ordered In0.25Ga0.75Se0.75S0.25 in No. 156 was studied in r2SCAN+rVV10, where its calculated smallest direct gap equals 1.077 eV.

Within LDA, Nb2O5 in No. 55 (+1% uniaxial deformation along [010]) is found to have a calculated smallest direct gap of 2.620 eV. Measurements on unstrained Nb2O5 (orthorhombic, Pbam) find a band gap of 3.5 eV.

Within PBE+U, MgEuGe in No. 62 is found to have a ΔEf of -0.56 eV/atom.

Within PET-OMat-S+D3(BJ) (machine-learned potential), CdI2-type HfSe2 ((0001) plane strained biaxially by +3%, remaining dimensions unchanged) is found to have a lowest zone-center optical phonon frequency (negative if imaginary) of 82.57 cm⁻¹.

Within EAM (force field), Fe4Co3Ni in P4/mmm (+1.5% uniaxial strain along [110]) is found to have a ΔE vs. the undeformed cell of 0.480 meV atom⁻¹ and a uniaxial normal stress (compression negative) of 0.902 GPa.

Ni3Pt3GeSi5 in No. 6 (shear strain of +1.2% between the [010] and [001] directions) was studied in PBEsol (remark: doubtful), where its electronic DOS in a window of about ±0.4 eV centered on the Fermi energy equals 0.266 states/eV per atom.

Within PBEsol+D3(BJ), InAlPAs in Pmm2 (+2% uniaxial strain along [100], other dimensions held) is found to have an orientationally averaged effective hole mass (harmonic average) of 0.169 m_e.

Within PET-OMat-S (machine-learned potential), HfZrTi4N6 in P3m1 is found to have a Voigt–Reuss–Hill shear modulus of 146.0 GPa, a VRH Young's modulus of 367.7 GPa, an elastic stiffness c11 of 434.3 GPa, an elastic stiffness c12 of 147.7 GPa, an elastic stiffness c13 of 175.7 GPa and an elastic stiffness c33 of 424.0 GPa.